effective-mass theory with HSE06 parameters and dopant level gives silicon doped with 1×10¹⁶ cm⁻³ gallium and strained by +0.35% (remark: the next with an even envelope) a next-level splitting of 25.5 meV.
VASP (PBEsol) predicts that GaP subjected to +0.44% strain with Mg impurities at a density of 1×10¹³ cm⁻³ (remark: the next with an even envelope) has a next-level splitting of 23.0 meV.
effective-mass theory with HSE06 parameters and dopant level gives GaP doped with cadmium to 5×10¹⁶ cm⁻³ and strained by +0.39% (remark: the next with an even envelope) a next-level splitting of 22.2 meV.
VASP (PBEsol) gives InP doped with magnesium to 5×10¹⁶ cm⁻³ and strained by +0.4% (remark: the next with an even envelope) a next-level splitting of 15.8 meV.
VASP (r²SCAN) gives boron-doped silicon (2×10¹⁴ cm⁻³) at a strain of +0.45% (remark: the next with an even envelope) a next-level splitting of 25.8 meV.
effective-mass theory with HSE06 parameters and dopant level gives InP subjected to +0.6% strain with Cd impurities at a density of 1×10¹³ cm⁻³ (remark: the next with an even envelope) a next-level splitting of 29.0 meV.
effective-mass theory with HSE06 parameters and dopant level predicts that SiC doped with phosphorus to 1.2×10¹⁶ cm⁻³ and strained by +0.44% (remark: the next with an even envelope) has a next-level splitting of 31.8 meV.
effective-mass theory with HSE06 parameters and dopant level predicts that InP subjected to +0.6% strain with C impurities at a density of 4×10¹³ cm⁻³ (remark: the next with an even envelope) has a next-level splitting of 27.3 meV.
VASP (PBEsol) predicts that GaAs with 4×10¹³ cm⁻³ Ge at +0.15% strain (remark: the next with an even envelope) has a next-level splitting of 4.96 meV.
VASP (r²SCAN) gives Si:Al ([Al] = 1.5×10¹³ cm⁻³, strain ε = +0.42%) (remark: the next with an even envelope) a next-level splitting of 30.5 meV.
VASP (r²SCAN) gives InP with 2×10¹⁶ cm⁻³ Hg at +0.6% strain (remark: the next with an even envelope) a next-level splitting of 29.1 meV.
effective-mass theory with HSE06 parameters and dopant level predicts that GaP with 1×10¹⁷ cm⁻³ Zn at +0.19% strain (remark: the next with an even envelope) has a next-level splitting of 10.4 meV.